ZrNiGe [P4/nmm] by PET-OMat-S (machine-learned potential) -> lowest ω_opt(Γ) (< 0 if imaginary) 109.7 cm^-1
Fe2RuCd3 [P4/mmm] by PBEsol -> lowest ω_opt(Γ) (< 0 if imaginary) 95.50 cm^-1
Rh3P3I5Br [P31m] by PET-MAD-S 1.6+D3(BJ) (machine-learned potential) -> lowest ω_opt(Γ) (< 0 if imaginary) 39.90 cm^-1
CdZn2SSe2 [Cm] by PET-OMAD-S (machine-learned potential) -> lowest ω_opt(Γ) (< 0 if imaginary) 51.00 cm^-1
Zn8SeTe7 [P3m1], -2% equibiaxial strain in (10-10) by Stillinger-Weber (force field) -> lowest ω_opt(Γ) (< 0 if imaginary) 22.08 cm^-1
Pb2SiGe3 [Cm] by PET-MAD-S 1.6 (machine-learned potential) -> lowest ω_opt(Γ) (< 0 if imaginary) 41.99 cm^-1
NbVN2 [P3m1] by PBEsol -> lowest ω_opt(Γ) (< 0 if imaginary) 114.7 cm^-1, phonon contribution to the basal-plane electrical resistivity at 300 K 75.95 μΩ cm, phonon-limited electrical resistivity ρ_c at 300 K 77.06 μΩ cm, electron-phonon coupling constant λ 0.784, electronic mean free path at T = 300 K 2.243 nm
WAlO4 [Cmmm], uniaxial strain ε = -3% along [001] by PBEsol -> lowest ω_opt(Γ) (< 0 if imaginary) 143.0 cm^-1